{"formula": "NaCl-type LuS", "xc": "PBEsol", "density of states within about 0.2 eV of the Fermi level [states/eV per atom]": 0.425, "mean Fermi velocity [10⁵ m/s]": 9.170}
{"formula": "Pb2SiC", "sg": "P-6m2", "xc": "r²SCAN", "density of states within about 0.2 eV of the Fermi level [states/eV per atom]": 0.525, "mean Fermi velocity [10⁵ m/s]": 3.514}
{"formula": "Ni3PdSi4", "sg": "Pm", "case": "uniaxial strain ε = -1% along [001]", "xc": "PBE", "density of states within about 0.2 eV of the Fermi level [states/eV per atom]": 0.278}
{"formula": "MoNb2N3", "sg": "P-6m2", "xc": "WC", "density of states within about 0.2 eV of the Fermi level [states/eV per atom]": 0.376}